DFT results

[SevenNet-l3i5 (machine-learned potential)] ordered In0.25Ga0.25Al0.5N [P3m1]: elastic tensor component C44 = 69.44 GPa